Computed values

KMgAuTe2 [Cmme]
functional: r2SCAN with spin–orbit coupling
VB spin splitting: 0.00 meV
valence-band spin-splitting strength α_v: 0.00 eV Å
conduction-band spin splitting: 0.00 meV
linear spin-splitting coefficient of the conduction band: 0.00 eV Å

MgMoO₄ [I4₁/amd]
functional: r2SCAN with spin–orbit coupling
VB spin splitting: 0.00 meV
valence-band spin-splitting strength α_v: 0.00 eV Å
conduction-band spin splitting: 0.00 meV
linear spin-splitting coefficient of the conduction band: 0.00 eV Å

Ca₂SnO₄ [P4₂/ncm]
functional: r2SCAN with spin–orbit coupling
VB spin splitting: 0.00 meV
valence-band spin-splitting strength α_v: 0.00 eV Å
conduction-band spin splitting: 0.00 meV
linear spin-splitting coefficient of the conduction band: 0.00 eV Å

CsICl₂ [R3̄m]
functional: r2SCAN with spin–orbit coupling
VB spin splitting: 0.00 meV
valence-band spin-splitting strength α_v: 0.00 eV Å
conduction-band spin splitting: 0.00 meV
linear spin-splitting coefficient of the conduction band: 0.00 eV Å

Tl₃TeO₃F₃ [R3m]
functional: r2SCAN with spin–orbit coupling
VB spin splitting: 8 meV
conduction-band spin splitting: 9 meV
linear spin-splitting coefficient of the conduction band: 0.18 eV Å

CsGaS₃ [P2₁/c]
functional: r2SCAN with spin–orbit coupling
VB spin splitting: 0.00 meV
valence-band spin-splitting strength α_v: 0.00 eV Å
conduction-band spin splitting: 0.00 meV
linear spin-splitting coefficient of the conduction band: 0.00 eV Å

C₁₃H₁₆N₆O [P1̄]
functional: r2SCAN with spin–orbit coupling
VB spin splitting: 0.00 meV
valence-band spin-splitting strength α_v: 0.00 eV Å
conduction-band spin splitting: 0.00 meV
linear spin-splitting coefficient of the conduction band: 0.00 eV Å

CsLi(NH₂)₂ [P6₂22]
functional: r2SCAN with spin–orbit coupling
VB spin splitting: 0.00 meV
conduction-band spin splitting: 0.00 meV

AuAsSe [Pca2₁]
functional: r2SCAN with spin–orbit coupling
VB spin splitting: 45 meV
conduction-band spin splitting: 31 meV

CsRbPdH₂ [R3m]
functional: r2SCAN with spin–orbit coupling
VB spin splitting: 47 meV
conduction-band spin splitting: 5 meV

KTP-type KGeO(PO₄)
functional: r2SCAN with spin–orbit coupling
VB spin splitting: 0.00 meV
conduction-band spin splitting: 0.00 meV

YB5O9 [P21/c]
functional: r2SCAN with spin–orbit coupling
VB spin splitting: 0.00 meV
valence-band spin-splitting strength α_v: 0.00 eV Å
conduction-band spin splitting: 0.00 meV
linear spin-splitting coefficient of the conduction band: 0.00 eV Å

Zn₂Ge₃O₈ [C2/m]
functional: r2SCAN with spin–orbit coupling
VB spin splitting: 0.00 meV
valence-band spin-splitting strength α_v: 0.00 eV Å
conduction-band spin splitting: 0.00 meV
linear spin-splitting coefficient of the conduction band: 0.00 eV Å

Ca2GeTe3 [Immm]
functional: r2SCAN with spin–orbit coupling
VB spin splitting: 0.00 meV
valence-band spin-splitting strength α_v: 0.00 eV Å
conduction-band spin splitting: 0.00 meV
linear spin-splitting coefficient of the conduction band: 0.00 eV Å

C₁₂H₈AgN₃O₃S [P1̄]
functional: r2SCAN with spin–orbit coupling
VB spin splitting: 0.00 meV
valence-band spin-splitting strength α_v: 0.00 eV Å
conduction-band spin splitting: 0.00 meV
linear spin-splitting coefficient of the conduction band: 0.00 eV Å

ScWReO₈ [P3m1]
functional: r2SCAN with spin–orbit coupling
VB spin splitting: 0.00 meV
conduction-band spin splitting: 0.00 meV

NaInF₄ [P3₁]
functional: r2SCAN with spin–orbit coupling
VB spin splitting: 0.00 meV
conduction-band spin splitting: 0.00 meV

YCdInS₄ [Imma]
functional: r2SCAN with spin–orbit coupling
VB spin splitting: 0.00 meV
valence-band spin-splitting strength α_v: 0.00 eV Å
conduction-band spin splitting: 0.00 meV
linear spin-splitting coefficient of the conduction band: 0.00 eV Å

Cs₂LiScAs₂ [Ibam]
functional: r2SCAN with spin–orbit coupling
VB spin splitting: 0.00 meV
valence-band spin-splitting strength α_v: 0.00 eV Å
conduction-band spin splitting: 0.00 meV
linear spin-splitting coefficient of the conduction band: 0.00 eV Å

InPO₄·H₂O [P1̄]
functional: r2SCAN with spin–orbit coupling
VB spin splitting: 0.00 meV
valence-band spin-splitting strength α_v: 0.00 eV Å
conduction-band spin splitting: 0.00 meV
linear spin-splitting coefficient of the conduction band: 0.00 eV Å

PtTeSe4 [C2/m]
functional: r2SCAN with spin–orbit coupling
VB spin splitting: 0.00 meV
valence-band spin-splitting strength α_v: 0.00 eV Å
conduction-band spin splitting: 0.00 meV
linear spin-splitting coefficient of the conduction band: 0.00 eV Å

P₃N₃Cl₃F₃ [Cmc2₁]
functional: r2SCAN with spin–orbit coupling
VB spin splitting: 0.00 meV
conduction-band spin splitting: 0.00 meV

Na₂CaZrSe₄ [P2/m]
functional: r2SCAN with spin–orbit coupling
VB spin splitting: 0.00 meV
valence-band spin-splitting strength α_v: 0.00 eV Å
conduction-band spin splitting: 0.00 meV
linear spin-splitting coefficient of the conduction band: 0.00 eV Å

Sr₃TaN₃ [P6₃/m]
functional: r2SCAN with spin–orbit coupling
VB spin splitting: 0.00 meV
valence-band spin-splitting strength α_v: 0.00 eV Å
conduction-band spin splitting: 0.00 meV
linear spin-splitting coefficient of the conduction band: 0.00 eV Å